Simulation summary

1. TiMoAl4 [I-4m2], Mn substituting for Mo, 1 in 4: hybrid DFT (HSE06) mean density of states in a window of roughly ±0.4 eV centred on EF 0.382 states/eV per atom, spin polarization near EF -3.00 %, M_tot per cell 3.875 Bohr magnetons, maximum atom-resolved spin moment 3.904 Bohr magnetons
2. TiNbCo5Al [P4/mmm, tetragonal], neutral Ti vacancy, 32-atom supercell: DFT (r2SCAN) average displacement of first-nearest-neighbor atoms away from the defect site -0.016 angstrom, greatest distance moved by any host atom 0.113 angstrom
3. Sc3Pd2NiSn3 [P-62m, hexagonal], neutral Sc vacancy, 27-atom supercell: DFT (r2SCAN) mean density of states in a window of roughly ±0.4 eV centred on EF 0.404 states/eV per atom
4. Au4Ag3Sn2 (100) surface [C2/m, monoclinic], d_slab = 8.7 Å: hybrid DFT (HSE06) mean density of states in a window of roughly ±0.2 eV centred on EF 0.216 states/eV per atom